Simulation summary

Within r2SCAN+U, Ba2Sr4PbFe4O10Cl6 (#123) is found to have a shear elastic modulus of 26 GPa and a Young's modulus E of 68 GPa.

D03 LaMg3 was studied in r2SCAN meta-GGA, where its shear elastic modulus equals 29 GPa and its Young's modulus E equals 70 GPa.

Within r2SCAN meta-GGA, ZnCo2O4 (P2/m) is found to have a shear elastic modulus of 81 GPa and a Young's modulus E of 210 GPa.

Within r2SCAN meta-GGA, DyPtAl (Pnma) is found to have a shear elastic modulus of 40 GPa and a Young's modulus E of 108 GPa.

WRh2 (Cmcm) was studied in r2SCAN meta-GGA, where its shear elastic modulus equals 149 GPa and its Young's modulus E equals 385 GPa.

Within r2SCAN+rVV10, Li4CuAgSb2 (#122) is found to have a shear elastic modulus of 33 GPa and a Young's modulus E of 83 GPa.

Within r2SCAN meta-GGA, NaTl2BiF6 (#15) is found to have a shear elastic modulus of 14 GPa and a Young's modulus E of 37 GPa.

Within r2SCAN meta-GGA, HfBeGe (P63/mmc) is found to have a shear elastic modulus of 112 GPa and a Young's modulus E of 268 GPa.

Within r2SCAN meta-GGA, SiSeS (#33) is found to have a shear elastic modulus of 21 GPa and a Young's modulus E of 50 GPa.

SrCaSn (#216) was studied in r2SCAN meta-GGA, where its shear elastic modulus equals 19 GPa and its Young's modulus E equals 47 GPa.

MgZr2N3 (P-3m1) was studied in r2SCAN meta-GGA, where its shear elastic modulus equals 145 GPa and its Young's modulus E equals 354 GPa.

Sc3Te2Se (#139) was studied in r2SCAN+rVV10, where its shear elastic modulus equals 25 GPa and its Young's modulus E equals 66 GPa.